Simulation summary

| compound | space group | system | theory | remark | result | measured |
|---|---|---|---|---|---|---|
| trigonal ordered AlTe0.25Se0.375S0.375 | P3m1, #156 | - | r2SCAN+rVV10 | - | formation energy -0.8 eV/atom | - |
| hexagonal ordered Mo0.5W0.5Ru2Co | P-6m2, #187 | -2% (0001) biaxial strain | DFT (PBE) | - | a 2.678 angstrom; c-axis length 17.24 angstrom; theoretical density 12.44 g/cm^3; mean nearest-neighbor separation 2.595 angstrom; shortest Co–X distance (X in the first shell) 2.567 angstrom; longest center-to-vertex distance in the Co coordination polyhedron 2.678 angstrom | - |
| tetragonal SrHfO3 | I4/mcm | +1.5% uniaxial strain along [100] | HSE06@PBE | - | calculated E_gap 5.7 eV | unstrained SrHfO3 (cubic perovskite, Pm-3m): band gap = 6.1 eV |
| Ag9InSn2 | P-6m2 | +2.4% biaxial strain in the (11-20) plane, other dimensions held | PET-OMat-S (machine-learned potential) | - | E_strained − E_unstrained 9.982 meV atom⁻¹; average in-plane normal stress (+ tensile, − compressive) 3.143 GPa | - |
| TaW3S8 | Cm | - | DFT (PBE) | doubtful | DOS within ~0.4 eV of EF 0.228 states/eV per atom | - |
| AlCu | P-6m2 | -1% uniaxial strain along [1-100] | DFT (r2SCAN) | - | DOS within ~0.2 eV of EF 0.221 states/eV per atom; average vF 8.496 10⁵ m/s | - |
| orthorhombic intermetallic Li2ScTa | Pmm2, #25 | -0.75% axial strain in the [100] direction | vdW-DF2 | - | average vF 2.850 10⁵ m/s; E_strained − E_unstrained 0.215 meV atom⁻¹; applied uniaxial stress (σ > 0 for tension) -0.673 GPa | - |
| monoclinic ordered W0.5Mo0.5SSe | Cm, #8 | - | PBE+D3(BJ) | doubtful | electron effective mass 0.59 m_0 | - |